Calculated properties

freestanding Ga2O3 membrane with (-201) faces and 4 cation layers, taken from the β polymorph (C2/m), Miller indices referred to a 12.2 × 3.0 × 5.8 Å cell, clean surface
functional: r2SCAN+rVV10
remark: not checked against measurements; the film left that phase as it relaxed, and what it became depends on the search
effective coordination number (ECN) in cation layer 1 from the surface, top and bottom averaged: 4.5
effective coordination number (ECN) in cation layer 2 from the surface, top and bottom averaged: 4.8

a free-standing (100) film of 6 cation layers cut from monoclinic (P21/c) ZrO2, 2×1 cell, bare
functional: r2SCAN+rVV10
remark: not checked against measurements
effective coordination number (ECN) in cation layer 1 from the surface, top and bottom averaged: 5.2
effective coordination number (ECN) in cation layer 2 from the surface, top and bottom averaged: 6.7
effective coordination number (ECN) in cation layer 3 from the surface, top and bottom averaged: 6.7

a free-standing (110) film of 8 cation layers cut from cubic (fluorite, Fm-3m) CeO2, in-plane lattice relaxed, with areas as cut, bare
functional: r2SCAN+rVV10
remark: not checked against measurements
effective coordination number (ECN) in cation layer 1 from the surface, top and bottom averaged: 6.0
effective coordination number (ECN) in cation layer 2 from the surface, top and bottom averaged: 7.9
effective coordination number (ECN) in cation layer 3 from the surface, top and bottom averaged: 8.0
effective coordination number (ECN) in cation layer 4 from the surface, top and bottom averaged: 8.0

a free-standing (010) film of 6 cation layers cut from polar orthorhombic (Pca21) Hf0.5Zr0.5O2, polar axis c, Hf and Zr in alternate planes, at -3% biaxial strain, bare
functional: r2SCAN+rVV10
remark: not checked against measurements
effective coordination number (ECN) in cation layer 1 from the surface, top and bottom averaged: 5.0
effective coordination number (ECN) in cation layer 2 from the surface, top and bottom averaged: 5.9
effective coordination number (ECN) in cation layer 3 from the surface, top and bottom averaged: 6.9

free-standing θ-Al2O3(001) slab (C2/m) with 6 cation layers, indexed with a = 11.8 Å, b = 2.9 Å, c = 5.6 Å, clean slab biaxially strained by -2%
functional: r2SCAN+rVV10
remark: not checked against measurements
effective coordination number (ECN) in cation layer 1 from the surface, top and bottom averaged: 4.7
effective coordination number (ECN) in cation layer 2 from the surface, top and bottom averaged: 4.8
effective coordination number (ECN) in cation layer 3 from the surface, top and bottom averaged: 4.9

slab model of the orthorhombic Pca21 HfO2 (001) surface (free-standing, 6 cation layers), polar axis: c, cell area: 26 Å², H2O uptake: 2 per face per cell, face labels: as-cut polarization
functional: r2SCAN+rVV10
remark: not checked against measurements; the film left that phase as it relaxed, and what it became depends on the search
CN_eff (cation layer 1 from the polarization's positive face): 6.8
CN_eff (cation layer 2 from the polarization's positive face): 6.8
CN_eff (cation layer 3 from the polarization's positive face): 6.8
CN_eff (cation layer 4 from the polarization's positive face): 6.8
CN_eff (cation layer 5 from the polarization's positive face): 6.8
CN_eff (cation layer 6 from the polarization's positive face): 6.8

free-standing (10-11) film of 6 cation layers cut from hexagonal (P-3m1) La2O3, Miller indices referred to a 3.9 × 3.9 × 6.1 Å cell, clean surface
functional: r2SCAN+rVV10
remark: not checked against measurements
effective coordination number (ECN) in cation layer 1 from the surface, top and bottom averaged: 4.8
effective coordination number (ECN) in cation layer 2 from the surface, top and bottom averaged: 6.5
effective coordination number (ECN) in cation layer 3 from the surface, top and bottom averaged: 5.7

(110) slab in vacuum with 9 cation layers cleaved from bulk rock-salt AlN (space group Fm-3m), before adsorption
functional: r2SCAN+rVV10
remark: not checked against measurements
effective coordination number (ECN) in cation layer 1 from the surface, top and bottom averaged: 3.9
effective coordination number (ECN) in cation layer 2 from the surface, top and bottom averaged: 5.8
effective coordination number (ECN) in cation layer 3 from the surface, top and bottom averaged: 6.0
effective coordination number (ECN) in cation layer 4 from the surface, top and bottom averaged: 6.0
effective coordination number (ECN) in cation layer 5 from the surface, top and bottom averaged: 6.0